First-principles data

trigonal AgGeTe3Tm (space group P3m1, #156), carriers: holes / PBEsol, with HSE06's band energies / μh (best axis, full matrix elements): 86 cm2/V·s / basal-plane hole mobility (tetragonal, trigonal or hexagonal crystal): 86 cm2/V·s / hole mobility μh along the tetragonal, trigonal or hexagonal c axis: 58 cm2/V·s / product of the hole mobility and the 3/2 power of the relative DOS effective mass: 150 cm2/V·s / momentum scattering time of holes: 15 fs / magnitude of the Seebeck coefficient at a hole concentration of 10¹⁸ cm⁻³ in that model: 510 μV K⁻¹
delafossite AgAlO2 (space group R-3m, #166), carriers: holes / PBEsol, with HSE06's band energies (remark: not converged) / μh (best axis, full matrix elements): 28 cm2/V·s / basal-plane hole mobility (tetragonal, trigonal or hexagonal crystal): 28 cm2/V·s / hole mobility μh along the tetragonal, trigonal or hexagonal c axis: 26 cm2/V·s / product of the hole mobility and the 3/2 power of the relative DOS effective mass: 730 cm2/V·s / momentum scattering time of holes: 20 fs
MgBe3Te4 (space group Pmn21), carriers: holes / PBEsol, with HSE06's band energies / μh (best axis, full matrix elements): 360 cm2/V·s / product of the hole mobility and the 3/2 power of the relative DOS effective mass: 80 cm2/V·s / momentum scattering time of holes: 72 fs / magnitude of the Seebeck coefficient at a hole concentration of 10¹⁸ cm⁻³ in that model: 350 μV K⁻¹ / relative contribution of acoustic modes to the resistivity of holes, to the nearest 5%: 5 % / hole DOS effective mass from the HSE06 band structure: 0.45 m_0
cubic InLiPtZr (space group F-43m, #216), carriers: holes / PBEsol, with HSE06's band energies / μh (best axis, full matrix elements): 41 cm2/V·s / product of the hole mobility and the 3/2 power of the relative DOS effective mass: 390 cm2/V·s / momentum scattering time of holes: 21 fs / magnitude of the Seebeck coefficient at a hole concentration of 10¹⁸ cm⁻³ in that model: 640 μV K⁻¹ / relative contribution of acoustic modes to the resistivity of holes, to the nearest 5%: 0.00 % / hole DOS effective mass from the HSE06 band structure: 4.54 m_0
cubic AsNiSc (space group F-43m, #216), carriers: holes / PBEsol, with HSE06's band energies / μh (best axis, full matrix elements): 670 cm2/V·s / product of the hole mobility and the 3/2 power of the relative DOS effective mass: 280 cm2/V·s / momentum scattering time of holes: 140 fs / magnitude of the Seebeck coefficient at a hole concentration of 10¹⁸ cm⁻³ in that model: 380 μV K⁻¹ / relative contribution of acoustic modes to the resistivity of holes, to the nearest 5%: 15 % / hole DOS effective mass from the HSE06 band structure: 0.55 m_0
chalcopyrite BeN2Si, carriers: holes / PBEsol, with HSE06's band energies / μh (best axis, full matrix elements): 79 cm2/V·s / basal-plane hole mobility (tetragonal, trigonal or hexagonal crystal): 74 cm2/V·s / hole mobility μh along the tetragonal, trigonal or hexagonal c axis: 79 cm2/V·s / product of the hole mobility and the 3/2 power of the relative DOS effective mass: 620 cm2/V·s / momentum scattering time of holes: 47 fs / magnitude of the Seebeck coefficient at a hole concentration of 10¹⁸ cm⁻³ in that model: 650 μV K⁻¹
GaAlP2 (space group I-42d), carriers: holes / PBEsol, with HSE06's band energies / μh (best axis, full matrix elements): 170 cm2/V·s / basal-plane hole mobility (tetragonal, trigonal or hexagonal crystal): 170 cm2/V·s / hole mobility μh along the tetragonal, trigonal or hexagonal c axis: 170 cm2/V·s / product of the hole mobility and the 3/2 power of the relative DOS effective mass: 200 cm2/V·s / momentum scattering time of holes: 57 fs / magnitude of the Seebeck coefficient at a hole concentration of 10¹⁸ cm⁻³ in that model: 470 μV K⁻¹
tetragonal GeHg2Se4 (space group I-4, #82), carriers: holes / PBEsol, with HSE06's band energies / μh (best axis, full matrix elements): 71 cm2/V·s / basal-plane hole mobility (tetragonal, trigonal or hexagonal crystal): 71 cm2/V·s / hole mobility μh along the tetragonal, trigonal or hexagonal c axis: 55 cm2/V·s / product of the hole mobility and the 3/2 power of the relative DOS effective mass: 28 cm2/V·s / momentum scattering time of holes: 26 fs / magnitude of the Seebeck coefficient at a hole concentration of 10¹⁸ cm⁻³ in that model: 450 μV K⁻¹
3R-BN, carriers: holes / PBEsol, with HSE06's band energies (remark: not converged) / μh (best axis, full matrix elements): 210 cm2/V·s / basal-plane hole mobility (tetragonal, trigonal or hexagonal crystal): 210 cm2/V·s / product of the hole mobility and the 3/2 power of the relative DOS effective mass: 2200 cm2/V·s / momentum scattering time of holes: 74 fs
sulvanite-type Cu3TaTe4, carriers: holes / PBEsol, with HSE06's band energies / μh (best axis, full matrix elements): 550 cm2/V·s / product of the hole mobility and the 3/2 power of the relative DOS effective mass: 320 cm2/V·s / momentum scattering time of holes: 140 fs / magnitude of the Seebeck coefficient at a hole concentration of 10¹⁸ cm⁻³ in that model: 420 μV K⁻¹ / relative contribution of acoustic modes to the resistivity of holes, to the nearest 5%: 10 % / hole DOS effective mass from the HSE06 band structure: 0.70 m_0
CoNbSn half-Heusler, carriers: holes / PBEsol, with HSE06's band energies / μh (best axis, full matrix elements): 72 cm2/V·s / product of the hole mobility and the 3/2 power of the relative DOS effective mass: 360 cm2/V·s / momentum scattering time of holes: 38 fs / magnitude of the Seebeck coefficient at a hole concentration of 10¹⁸ cm⁻³ in that model: 600 μV K⁻¹ / relative contribution of acoustic modes to the resistivity of holes, to the nearest 5%: 25 % / hole DOS effective mass from the HSE06 band structure: 2.91 m_0